First-principles data

hexagonal ordered W₀.₅Mo₀.₅N (space group P6₃/mmc, #194) ((0001) biaxial strain, ε = -1.5%) was studied in vdW-DF-cx, where its density of states within about 0.2 eV of the Fermi energy equals 0.329 states/eV per atom.

Within WC, L11 CuNi ([11̄00] axis strained by -2.4%, remaining dimensions unchanged) is found to have a density of states within about 0.2 eV of the Fermi energy of 0.778 states/eV per atom and an average electron speed at the Fermi level of 3.774 10⁵ m/s.